DFT results

* Cd5SSe3Te in Imm2: PBEsol formation energy -0.53 eV atom⁻¹
* In2Al2PAs3 in Pmm2: r²SCAN formation energy -0.51 eV atom⁻¹
* VTaC2 in P4mm: MS2 (remark: doubtful: it includes the strain energy of another functional's geometry) formation energy -0.47 eV atom⁻¹
* SrSnSSe in P4/mmm: r²SCAN formation energy -1.38 eV atom⁻¹
* Hf6CNO in P312: HSE06 formation energy -1.23 eV atom⁻¹
* Cs2NbOF5 in I4mm: r²SCAN formation energy -3.26 eV atom⁻¹
* PbHgSeTe in P-6m2: HSE06 (remark: doubtful: it includes the strain energy of another functional's geometry) formation energy -0.24 eV atom⁻¹
* Cd3Hg3S2Se4 in P-3m1: HSE06 formation energy -0.35 eV atom⁻¹
* InAgAs2 in P2/m: PET-OMat-S (machine-learned potential) formation energy 0.06 eV atom⁻¹
* Li2SnPbSe3 in Cm: PBEsol formation energy -0.77 eV atom⁻¹
* HfW2TiO8 in Cmmm: LDA formation energy -2.91 eV atom⁻¹
* InAl5P4Bi2 in P3m1: LDA formation energy -0.26 eV atom⁻¹
* Sc2InAl2N5 in C2/m: optB88-vdW (remark: doubtful: it includes the strain energy of another functional's geometry) formation energy -1.50 eV atom⁻¹
* CeAu2Cd in Fm-3m: PBEsol formation energy -0.55 eV atom⁻¹
* RaCd2Bi2 in P-3m1: PBEsol formation energy -0.37 eV atom⁻¹
* PtCoGeSi in Pmn21: vdW-DF-C09 (remark: doubtful: it includes the strain energy of another functional's geometry) formation energy -0.46 eV atom⁻¹
* BaSrTa2O6 in P4/mmm: vdW-DF2 formation energy -3.24 eV atom⁻¹
* Hf4BN3 in Pm-3m: HSE06 (remark: doubtful: it includes the strain energy of another functional's geometry) formation energy -1.57 eV atom⁻¹
* LaRuIrP2 in I-4m2: PET-OMAD-S (machine-learned potential) formation energy -1.04 eV atom⁻¹
* LuIn2GaO6 in P-6m2: PBEsol formation energy -2.11 eV atom⁻¹
* Pb4Se2STe in Cmmm: LDA formation energy -0.49 eV atom⁻¹
* V4AuC2S in P-6m2: OFR2 (remark: doubtful: it includes the strain energy of another functional's geometry) formation energy -0.67 eV atom⁻¹
* LaLu2Cu in P4mm: LDA formation energy -0.02 eV atom⁻¹
* Ta2CuAl in I4/mmm: SCAN (remark: doubtful: it includes the strain energy of another functional's geometry) formation energy -0.14 eV atom⁻¹